First-principles data

PBEsol predicts that WTaS4 (No. 187) (remark: doubtful: it includes the strain energy of another functional's geometry) has a formation enthalpy of -1.0 eV/atom.